[PBE+D3(BJ)] Mo2SSe3 in P3m1, #156, Sb dopant on a Mo site (next to 6 Se), site fraction 1/8: net spin moment of the cell = 1.001 μB, largest spin moment on one atom = 0.224 μB
[HSE] ZnGaAlO4 in Imma, In substituting for Zn, 1 in 4 (remark: doubtful): net spin moment of the cell = 0.499 μB, largest spin moment on one atom = 0.159 μB
[GGA-PBE] WO3 in P4/nmm, #129, Cl dopant on an O site (next to 1 W), site fraction 1/24 (remark: doubtful): net spin moment of the cell = 0.077 μB, largest spin moment on one atom = 0.010 μB
[GGA-PBE] Mg2ScGa3O8 in Cm, Pb substituting for Ga (site 3 of 3), 1 in 6 (remark: doubtful): net spin moment of the cell = 0.095 μB, largest spin moment on one atom = 0.021 μB
[r²SCAN+D3(BJ)] Mo3S4Se2, I substituting for S (site 3 of 4) in a sheet, 1 in 12: net spin moment of the cell = 1 μB, largest spin moment on one atom = 0.506 μB
[r²SCAN+rVV10] ThNa2F6 in P-62m, #189, neutral Th on the Na site, 27-site supercell: net spin moment of the cell = 3 μB, largest spin moment on one atom = 0.497 μB
[GGA-PBEsol] ZnCd2S3 in P3m1, #156, Sb dopant on a S site (next to 4 Cd), site fraction 1/12 (remark: doubtful: the moment doesn't fit the electron count, so bands are partly filled on this k-mesh): net spin moment of the cell = 0.556 μB, largest spin moment on one atom = 0.125 μB
[r²SCAN+D3(BJ)] TiZrP2Cl2, Ga dopant on a Ti site in a sheet, site fraction 1/6: net spin moment of the cell = 1 μB, largest spin moment on one atom = 0.159 μB
[PBE+D3] GaInS2 in P-3m1, #164, As dopant on a S site (next to 3 Ga), dopant: As, 25% (remark: doubtful): net spin moment of the cell = 0.171 μB, largest spin moment on one atom = 0.041 μB
[r²SCAN] MoWS3Te, Ta dopant on a W site in a sheet, dopant: Ta, 25% (remark: doubtful: the moment doesn't fit the electron count, so bands are partly filled on this k-mesh): net spin moment of the cell = 0.778 μB, largest spin moment on one atom = 0.155 μB
[GGA-PBE] zinc blende MgSe, In dopant on a Mg site, site fraction 1/27 (remark: doubtful): net spin moment of the cell = 0.247 μB, largest spin moment on one atom = 0.077 μB
[rev-vdW-DF2] 2H-MoSe2 in P6_3/mmc, #194, Re dopant on a Mo site, site fraction 1/8 (remark: doubtful): net spin moment of the cell = 0.249 μB, largest spin moment on one atom = 0.093 μB
[r²SCAN+rVV10] Ti2NiMnO6 in R3, #146, Au dopant on a Ni site, site fraction 1/4: net spin moment of the cell = 13 μB, largest spin moment on one atom = 3.972 μB
[DFT-LDA] Al3YO6 in R3, #146, neutral Al vacancy (site 1 of 3), 40-site supercell (remark: doubtful): net spin moment of the cell = 3 μB, largest spin moment on one atom = 0.333 μB
[LAK] BiAgCs2F6 in Fm-3m, #225, Pb dopant on an Ag site, site fraction 1/4 (remark: doubtful): net spin moment of the cell = 0.499 μB, largest spin moment on one atom = 0.078 μB
[PBE+D3] Al3NO3 in R-3m, #166, neutral N vacancy, 56-site supercell: net spin moment of the cell = 1 μB, largest spin moment on one atom = 0.088 μB
[PBE+U] 3R-ScCuO2, neutral Cu vacancy, 28-site supercell (remark: doubtful): net spin moment of the cell = 1 μB, largest spin moment on one atom = 0.146 μB
[GGA-PBE] WSTe, Sb dopant on a Te site in a sheet, dopant: Sb, 8.33% (remark: doubtful): net spin moment of the cell = 0.493 μB, largest spin moment on one atom = 0.045 μB
[GGA-PBE] Mo3WS6Se2 in Pmm2, #25, Br dopant on a Se site, site fraction 1/4 (remark: doubtful): net spin moment of the cell = 0.000 μB, largest spin moment on one atom = 0.000 μB
[r²SCAN] MnCd2S3 in P3m1, #156, P dopant on a S site (next to 3 Cd and 1 Mn), site fraction 1/12 (remark: not the ground state): net spin moment of the cell = 19 μB, largest spin moment on one atom = 4.212 μB
[DFT-LDA] ZrMg2O4 in Imma, #74, neutral Zr vacancy, 28-site supercell: net spin moment of the cell = 4 μB, largest spin moment on one atom = 0.633 μB
[GGA-PBE] SiP, C dopant on a P site (site 2 of 3) in a sheet, site fraction 1/18 (remark: doubtful): net spin moment of the cell = 0.500 μB, largest spin moment on one atom = 0.119 μB
[revPBE+D3(BJ)] Sn3GeO8 in Immm, Ga substituting for Sn (site 2 of 2), 1 in 6 (remark: doubtful): net spin moment of the cell = 0.137 μB, largest spin moment on one atom = 0.031 μB
[GGA-PBEsol] TiNbCo3Al3 in R-3m, Mn substituting for Co, 1 in 12 (remark: doubtful): net spin moment of the cell = 1.576 μB
[GGA-PBE] GeSi2 in Imm2, #44, neutral Si vacancy (next to 2 Ge and 2 Si), 30-site supercell (remark: doubtful: the moment doesn't fit the electron count, so bands are partly filled on this k-mesh): net spin moment of the cell = 0.530 μB, largest spin moment on one atom = 0.105 μB
[revPBE] In2GaP2As in Imm2, neutral As interstitial, 30-atom cell (remark: doubtful): net spin moment of the cell = 1.003 μB
[rVV10] Mo2S2SeTe in P3m1, #156, neutral Se vacancy (site 2 of 2), 36-site supercell (remark: doubtful): net spin moment of the cell = 0.124 μB, largest spin moment on one atom = 0.035 μB
[GGA-PBEsol] Ge3Si3N8 in Pm, #6, neutral Ge vacancy (site 2 of 3), 28-site supercell: net spin moment of the cell = 3.993 μB
[GGA-PBE] InAl3As4 in R3m, Sn substituting for As (site 4 of 4), 25% Sn (remark: doubtful): net spin moment of the cell = 0.304 μB, largest spin moment on one atom = 0.110 μB
[GGA-PBEsol] Bi2YO4Cl in P4/mmm, #123, S dopant on a Cl site, site fraction 1/4 (remark: doubtful: the moment doesn't fit the electron count, so bands are partly filled on this k-mesh): net spin moment of the cell = 0.553 μB, largest spin moment on one atom = 0.152 μB
[r²SCAN] NiCeAs in P6_3/mmc, #194, neutral Ce vacancy, 24-site supercell: net spin moment of the cell = 4.791 μB, largest spin moment on one atom = 0.766 μB
[PBE+D3(BJ)] SnSiO4 in P-42_1m, #113, neutral Sn vacancy, 24-site supercell: net spin moment of the cell = 3.967 μB, largest spin moment on one atom = 0.515 μB